Task: estimate the HISS result for the (Fe_i–H_i) defect complex in c-Si (spin state with total moment 3 μB for defect charge +2 and 2 μB for defect charge +1, metastable form of the defect at charge +2) (remark: a real capture probably passes through an excited state; such barriers missed their lab check, and real ones can be far lower).
Answer: E_b (Marcus), hole capture, q = +1 0.00 eV

Q: What does a collision-limit estimate on CCSD(T)//PBE0-D3(BJ) give for the gas-phase reaction Ga(GeH3)Cl2 → GaCl2 + GeH3 (remark: not checked against measurements)?
A: The upper-limit estimate of log10(k_∞ / s⁻¹) at T = 200 °C is -13.7, the upper-limit estimate of log10(k_∞ / s⁻¹) at T = 300 °C is -8.2 and the upper-limit estimate of log10(k_∞ / s⁻¹) at T = 400 °C is -4.4.

Q: What does r2SCAN+rVV10 give for one CH4 molecule in organosilicate glass (SiCOH) with 25% of its bridges as Si-CH2-Si (Si32C16O48H32 model) (transition structure at the bottleneck site of one cell, centred 1.49 Å from the nearest atom of the original gas-free glass, encircled by 8 Si, 2 C and 6 O ring atoms, nearest contact hydrogen to hydrogen at 2.07 Å) (remark: the glass is a bond-switching model)?
A: The rigid-host harmonic frequency ω of guest mode 13 (in descending order of frequency) is 210 cm-1 and the rigid-host harmonic frequency ω of guest mode 14 (in descending order of frequency) is 200 cm-1.

Task: estimate the optB88-vdW//rev-vdW-DF2 result for the elementary step HCOO* + * → CO2* + H* on Ru(10-11) (remark: not checked against measurements).
Answer: surface reaction energy ΔE, each adsorbate in its own cell 0.10 eV

Q: What does RPBE//rev-vdW-DF2 give for the elementary step CH3CH2CH* + * → CH3CH2C* + H* on Mo(321) (remark: not checked against measurements)?
A: The surface reaction energy ΔE, each adsorbate in its own cell is -0.67 eV.

Task: estimate the HSE06 on r2SCAN geometries result for an O atom (bonded to 3 In and 1 Zn; 3.04 Å from the defect) at interstitial H (charge -1; as a hydroxyl; nearest metals In at 2.7 Å, In at 2.8 Å, In at 2.9 Å, In at 3.0 Å and Zn at 3.1 Å) in amorphous In-Ga-Zn oxide (In:Ga:Zn = 3:1:1) (remark: such values missed their lab check; a learned potential made the glass; metals trap two of the electrons, and in HSE06 such forms are almost never as stable as charge +1; includes a lasting rearrangement of the glass).
Answer: nuclear quadrupole coupling constant C_Q of ¹⁷O 2.80 MHz

Task: estimate the r2SCAN+rVV10 result for a single Cu adatom on Al(100) (remark: this method missed its lab check on metal adatoms).
Answer: E_ad, free-atom reference (negative for exothermic adsorption) -3.930 eV

Q: What does r2SCAN with a full core hole give for an O atom (neighbours Ga at 1.85 Å (which has 4 O), Ga at 1.85 Å (5 O), Ga at 2.08 Å (6 O)) in amorphous Ga2O3 (defect-free, quenched sample 1, 1 eV broadening, energy scale calibrated to ZnO's measured peak) (remark: such values missed their lab check; a learned potential made the glass)?
A: The X-ray absorption onset E_onset at the O K edge (0.25 Mb criterion) is 532.54 eV, the center of gravity of the O K-edge absorption from 528 to 548 eV is 538.73 eV, the 1st peak energy in O K-XANES (of 4 peaks) is 534.9 eV, the absorption peak position E_peak at the O K edge (peak 2 of 4) is 538.9 eV, the oxygen K-edge NEXAFS peak position (3rd peak out of 4) is 540.7 eV and the O K-edge NEXAFS peak position (4th of 4) is 544.8 eV.

Task: estimate the PBEsol result for the band of the wag of NH2 bonded to Al (one mode per cell) at the reacting site after the step N-H* + HfCl4 → N-HfCl3* + HCl on AlN(10-10) surface with each top-layer Al capped by one NH2 and each top-layer N by one H (supercell cross-section 0.9 nm²) (remark: the product may have lower forms; less sure, as it couples to atoms that were held).
Answer: harmonic frequency 499 cm-1

Task: estimate the r2SCAN+rVV10 result for CoCp(CO)2 adsorbed on bare Ti(0001) (0.84 intact molecules per nm²) (remark: partly dissociated, with a bond stretched by over 18%; may include a change of the slab's magnetic state; the slab's magnetism is unchecked; the slab's magnetism is probably much exaggerated; some Bader basins are ill defined).
Answer: sum of the net atomic Bader charges over the adsorbate -4.88 e

Q: What does transition-state theory on rev-vdW-DF2//r2SCAN+rVV10 give for H2 adsorbed on amorphous SiO2 with 4.1 OH per nm², carrying the product of O-H* + RuCp2 → O-Ru(C5H5)* + CpH (1.45 nm² cell, gas at 10 Pa) (remark: not checked against measurements; one patch of a glass that a learned potential made; the precursor's own reaction is doubtful; the slab has a lower form)?
A: The log₁₀ of the equilibrium fractional surface coverage of the undissociated molecule at 250 °C, reactions excluded is -7.9.

Task: estimate the HISS + transition-state theory with r2SCAN prefactors result for vacant O site in amorphous InGaZnO4 (3 K/ps quench) (168-atom cell, configuration 4) (remark: a learned potential made the glass; not checked against measurements).
Answer: log₁₀ D_q (cm² s⁻¹), q = +2, at 100 °C -29.3, log₁₀ D_q (cm² s⁻¹), q = +2, at 200 °C -23.2, log₁₀ D_q (cm² s⁻¹), q = +2, at 300 °C -19.2 and log₁₀ D_q (cm² s⁻¹), q = +2, at 400 °C -16.5